BaNiF4 in Cmc21 by HSE -> formation energy -3.3 eV per atom
cubic V₂BO₄ in Fd-3m by GGA-PBE -> formation energy -2.2 eV per atom
monoclinic AcNi₂Sn₂ in C2/m by r²SCAN -> bulk modulus 86 GPa
monoclinic ordered Hf₀.₅Ti₀.₅O₂ in P2/c by r2SCANh -> computed band gap 4.6 eV; vs observed: Hf0.5Ti0.5O2 (orthorhombic, Pbcn): optical gap 3.42 eV (film, as deposited, indirect allowed transition, XPS Hf:Ti 0.48:0.52, optical absorption)
orthorhombic LiSmO₂ in Pnma by HSE (remark: 4f levels left out) -> computed least direct gap 5.99 eV
monoclinic Rb₂NaAu₃Bi₂ in P2/m by r2SCAN+rVV10 -> shear modulus 10.2 GPa, Young's modulus 26.7 GPa
orthorhombic YScSe₃ in Pnma by r²SCAN -> magnetic moment 0.0 μB per atom
cubic PbPtTe in P2₁3 by r²SCAN -> formation energy -0.4 eV per atom
orthorhombic LiMn₂O₂F₃ in Cmcm by r2SCAN+U -> volume 12 Å³ per atom
rhombohedral LaOF by HSE06+D3 -> computed band gap 5.9 eV
tetragonal LiSrCoO₃ in P4/mmm by r2SCAN+U -> formation energy -1.8 eV per atom
hexagonal SrPt₃Al₂ in P6/mmm by r2SCAN, quasi-harmonic to first order -> mean linear thermal expansion at 300 K by r2SCAN 10.1 10⁻⁶/K, mean linear thermal expansion from 300 to 1000 K by r2SCAN 10.6 10⁻⁶/K, mean Grüneisen parameter at 300 K by r2SCAN 1.94, thermal pressure coefficient at 300 K by r2SCAN 4.13 MPa/K, thermal expansion along a at 300 K by r2SCAN 11.7 10⁻⁶/K, thermal expansion along b at 300 K by r2SCAN 11.7 10⁻⁶/K
rhombohedral TiTa₂C₂ in R-3m by r2SCAN+rVV10 -> volume 12 Å³ per atom
alpha-CrO(OH) in R3m by G0W0@HSE06 -> least direct gap within one spin by G0W0 from HSE06 5.71 eV, splitting of the conduction edge between the spins by G0W0 from HSE06 0.00 eV, band gap by G0W0 from HSE06 5.64 eV, splitting of the valence edge between the spins by G0W0 from HSE06 0.00 eV; vs observed: CrO(OH) (phase not stated): optical gap 3.0 eV (n-type inner layer of passive film on Cr, pH 8.5 buffer, photocurrent spectroscopy)
rhombohedral Tm₂Ag₅In in R-3m, ISPIN = 1 by GGA-PBE -> volume 21 Å³ per atom
CaMnF4 in I41/amd by r²SCAN -> largest atomic moment 4.40 μB, magnetisation 0.00 T, lead of parallel spins over the best other order -9 meV per magnetic atom